compound & space group & system & theory & remark & result \\
\hline
Pt8Ag & P-31m & (0001) surface, 20.4 Å film & DFT-r2SCAN & - & N(E) within ~0.2 eV of E_F 1.450 states/eV per atom \\
LaRuGe3 & I4mm & (100) surface, 4.4 Å film & DFT-PBEsol & - & N(E) within ~0.2 eV of E_F 0.558 states/eV per atom \\
SrRh2B2 & Fddd, no. 70 & (010)-oriented surface, thickness t = 4.7 Å & r2SCAN+D3(BJ)-ATM & doubtful & N(E) within ~0.2 eV of E_F 0.510 states/eV per atom \\
Co2Pt2NiAl & - & (010) film, about 7 Å thick (on the ordered crystal's own axes), with Cu for the outermost Al & DFT-PBEsol & - & N(E) within ~0.2 eV of E_F 1.157 states/eV per atom; spin polarization P close to the Fermi level -62.97 %; largest atomic spin magnetic moment 1.867 Bohr magnetons \\
MoRu2Ni & - & (100) surface slab, ~8 Å slab cut parallel to {11-20} of the hexagonal parent structure, with Cu occupying the outermost Ni sites & HSEsol & - & N(E) within ~0.2 eV of E_F 0.735 states/eV per atom \\
PdCuSn2 & P-3m1, no. 164 & (11-20)-oriented surface, thickness t = 4.1 Å & N12 & doubtful & N(E) within ~0.2 eV of E_F 0.468 states/eV per atom \\
Ag2Zn8Ga & C2/m, no. 12 & (001)-oriented surface, thickness t = 12.7 Å & HISS & - & N(E) within ~0.2 eV of E_F 0.224 states/eV per atom \\
LaPtAuSi2 & P4/nmm & (100) surface, 12.9 Å film & r2SCAN+SOC & - & N(E) within ~0.2 eV of E_F 0.458 states/eV per atom \\